Crystal; Space group; System; Method; Result
Li2HgSiSe4; I-42m; -; rev-vdW-DF2; lowest zone-center optical phonon frequency (negative if imaginary) 38.76 cm^-1
ZnHg4Se5; I-4; -; r²SCAN; lowest zone-center optical phonon frequency (negative if imaginary) 22.68 cm^-1
SrAgIrGe2; I-4m2; -; PBEsol; "lowest zone-center optical phonon frequency (negative if imaginary) 73.64 cm^-1; basal-plane resistivity due to electron-phonon scattering at room temperature 25.91 μΩ-cm; e-ph resistivity at room temperature (I ∥ c) 25.86 μΩ-cm; electron-phonon interaction constant lambda 0.450; electron MFP at room temperature 5.840 nm"
V2Al3; C2/m; under uniaxial strain of +1% in the [001] direction; PET-OMAD-S (machine-learned potential); lowest zone-center optical phonon frequency (negative if imaginary) 197.8 cm^-1
Ga2Al3P3Bi2; Imm2; -; PET-OMAD-S (machine-learned potential); "lowest zone-center optical phonon frequency (negative if imaginary) 43.30 cm^-1; lattice thermal conductivity (κxx + κyy + κzz)/3 at room temperature 8.837 W m⁻¹ K⁻¹; average κL at room temperature (isotopically pure) 8.866 W m⁻¹ K⁻¹"
Hf2Si; I4/mcm; +1.2% (001) biaxial strain; PET-OMAD-S (machine-learned potential); lowest zone-center optical phonon frequency (negative if imaginary) 98.61 cm^-1
SrSbPO6; P312; at the lattice parameters of SrSbAsO6; PBEsol; "lowest zone-center optical phonon frequency (negative if imaginary) 112.5 cm^-1; relative permittivity εr (electronic contribution, averaged over directions) 3.544; directionally averaged long-wavelength refractive index 1.883; extraordinary minus ordinary refractive index -0.241"
CoCu8; I4/mmm; -; MACE-MPA-0 (machine-learned potential); lowest zone-center optical phonon frequency (negative if imaginary) 134.3 cm^-1